First-principles data

Crystal & Space group & Case & Functional & Result & expt. \\
\hline
lithium manganese(III) oxide & I4$_{1}$/amd, #141 & - & DFT (r2SCAN) & density 4.48 g cm⁻³; energy relative to competing phases -19 meV per atom; E$_{coh}$ per atom 4.81 eV per atom; DOS at E$_{F}$ 0.14 per eV per atom & LiMnO2 (orthorhombic, Pmmn): density = 4.2 g/cm³ \\
Lu$_{2}$Fe$_{3}$Co & P6$_{3}$/mmc, #194 & - & DFT (r2SCAN) & density 10.25 g cm⁻³; energy relative to competing phases 24 meV per atom; E$_{coh}$ per atom 4.70 eV per atom; DOS at E$_{F}$ 0.32 per eV per atom & - \\
CoFeS$_{4}$ & P2$_{1}$/c, #14 & - & r²SCAN+rVV10 & density 4.88 g cm⁻³; energy relative to competing phases 23 meV per atom; E$_{coh}$ per atom 4.22 eV per atom; DOS at E$_{F}$ 0.13 per eV per atom & - \\
NpRh2As2 & I4/mmm & - & DFT (PBE) & density 11.05 g cm⁻³; energy relative to competing phases 2 meV per atom; E$_{coh}$ per atom 5.06 eV per atom; DOS at E$_{F}$ 1.27 per eV per atom & - \\
V$_{3}$AsN & Cmcm, #63 & spin-paired calculation & DFT (r2SCAN) & density 6.78 g cm⁻³; E$_{coh}$ per atom 5.19 eV per atom; DOS at E$_{F}$ 0.78 per eV per atom & - \\
Eu$_{5}$Nb$_{4}$SbO$_{20}$ & I4$_{1}$/a, #88 & - & DFT (r2SCAN) & density 6.75 g cm⁻³; energy relative to competing phases 15 meV per atom; E$_{coh}$ per atom 6.18 eV per atom & - \\
Na$_{5}$Ni$_{2}$O$_{7}$ & C2/m, #12 & - & r²SCAN+U & density 2.91 g cm⁻³; energy relative to competing phases 211 meV per atom; DOS at E$_{F}$ 0.33 per eV per atom & - \\
magnesium metaphosphate & C2/c, #15 & - & r²SCAN+rVV10 & density 2.91 g cm⁻³; energy relative to competing phases 6 meV per atom; E$_{coh}$ per atom 5.52 eV per atom & MgP2O6 (amorphous): density = 2.43 g/cm³ (melt-quenched glass) \\
Cu2B2CS2 & I4/m & no spin & DFT (PBE) & density 3.47 g cm⁻³; E$_{coh}$ per atom 4.84 eV per atom & - \\
Na$_{5}$ScO$_{4}$ & Pmmn, #59 & - & DFT (r2SCAN) & density 2.50 g cm⁻³; energy relative to competing phases 26 meV per atom; E$_{coh}$ per atom 4.11 eV per atom & - \\
Zr$_{2}$NbTl & Fm$\bar{3}$m, #225 & - & DFT (PBE) & density 9.27 g cm⁻³; energy relative to competing phases 137 meV per atom; E$_{coh}$ per atom 5.29 eV per atom; DOS at E$_{F}$ 1.00 per eV per atom & - \\
MnS & P42/mnm & - & r²SCAN+rVV10 & density 3.31 g cm⁻³; energy relative to competing phases 36 meV per atom; E$_{coh}$ per atom 4.34 eV per atom & MnS (Fm-3m): density = 4 g/cm³ (green form), cohesive energy = 185 kcal/mol (six-coordinate structure) \\
Ba2CuPdO4 & P-1 & - & DFT (r2SCAN) & density 6.24 g cm⁻³; energy relative to competing phases 29 meV per atom; E$_{coh}$ per atom 4.74 eV per atom & - \\
chalcopyrite CaGeN$_{2}$ & - & - & r²SCAN+rVV10 & density 4.50 g cm⁻³; energy relative to competing phases -141 meV per atom; E$_{coh}$ per atom 4.83 eV per atom & - \\
TlCrO$_{3}$ & P6$_{3}$22, #182 & - & r²SCAN+U & density 8.08 g cm⁻³; energy relative to competing phases 135 meV per atom & - \\
Ag$_{2}$HgCl$_{6}$ & I4$_{1}$/amd, #141 & - & r²SCAN+rVV10 & density 3.71 g cm⁻³; E$_{coh}$ per atom 2.21 eV per atom; DOS at E$_{F}$ 0.287 per eV per atom & - \\
AcZn2Ge2 & I4/mmm & - & r²SCAN+rVV10 & density 8.05 g cm⁻³; E$_{coh}$ per atom 3.56 eV per atom; DOS at E$_{F}$ 0.38 per eV per atom & - \\
NaLi2AlH6 & R3 & - & DFT (r2SCAN) & density 1.27 g cm⁻³; energy relative to competing phases 16 meV per atom; E$_{coh}$ per atom 2.49 eV per atom & - \\
RaSr$_{2}$TeO$_{6}$ & R3m, #160 & - & DFT (r2SCAN) & density 6.52 g cm⁻³; energy relative to competing phases 58 meV per atom; E$_{coh}$ per atom 4.91 eV per atom & - \\
arsenic triiodide & P$\bar{1}$, #2 & - & r²SCAN+D4 & density 4.80 g cm⁻³ & AsI3 (R-3): density = 4.69 g/cm³ (298 K) \\
K$_{2}$RuSe$_{2}$ & Immm, #71 & - & DFT (r2SCAN) & density 4.02 g cm⁻³; energy relative to competing phases 178 meV per atom; E$_{coh}$ per atom 3.37 eV per atom & - \\
Ca$_{2}$Hg$_{2}$FeO$_{5}$ & R$\bar{3}$m, #166 & - & DFT (PBEsol) & density 6.54 g cm⁻³; DOS at E$_{F}$ 0.05 per eV per atom & - \\
tetragonal SmPt2Si2 & I4/mmm & - & DFT (PBE) & density 11.18 g cm⁻³; energy relative to competing phases 73 meV per atom; DOS at E$_{F}$ 0.56 per eV per atom & - \\
CsCo$_{4}$S$_{4}$ & Cmmm, #65 & - & DFT (r2SCAN) & density 3.96 g cm⁻³; energy relative to competing phases 46 meV per atom; E$_{coh}$ per atom 4.10 eV per atom; DOS at E$_{F}$ 0.20 per eV per atom & - \\
Er$_{2}$CuGa$_{6}$ & Fm$\bar{3}$m, #225 & - & DFT (PBE) & density 8.07 g cm⁻³; energy relative to competing phases 52 meV per atom; DOS at E$_{F}$ 0.43 per eV per atom & - \\
NbN & F-43m & - & DFT (r2SCAN) & density 7.61 g cm⁻³; E$_{coh}$ per atom 6.76 eV per atom; DOS at E$_{F}$ 0.416 per eV per atom & NbN (NaCl type, Fm-3m): density = 8.4 g/cm³, cohesive energy = 7.405 eV per atom \\
Fe$_{2}$OCl$_{2}$ & I4/mmm, #139 & - & r²SCAN+U & density 3.53 g cm⁻³; energy relative to competing phases 60 meV per atom & - \\
cobalt diphosphide & P2$_{1}$/c, #14 & - & DFT (r2SCAN) & density 5.17 g cm⁻³; energy relative to competing phases -10 meV per atom; E$_{coh}$ per atom 4.35 eV per atom & density = 5.08 g/cm³ (monoclinic, 300 K) \\
KAcPd$_{2}$O$_{4}$ & P4/mmm, #123 & - & DFT (r2SCAN) & density 7.42 g cm⁻³; energy relative to competing phases 55 meV per atom; E$_{coh}$ per atom 4.72 eV per atom & - \\
Ta5C2S4 & P3m1 & - & DFT (PBE) & density 8.96 g cm⁻³; energy relative to competing phases 17 meV per atom; E$_{coh}$ per atom 7.13 eV per atom; DOS at E$_{F}$ 0.37 per eV per atom & - \\
K$_{3}$MnInCl$_{6}$ & R$\bar{3}$m, #166 & - & r²SCAN+U+rVV10 & density 2.42 g cm⁻³; energy relative to competing phases 87 meV per atom & - \\
Be$_{2}$Al$_{2}$O$_{5}$ & C222$_{1}$, #20 & - & DFT (r2SCAN) & density 3.53 g cm⁻³; E$_{coh}$ per atom 6.25 eV per atom & - \\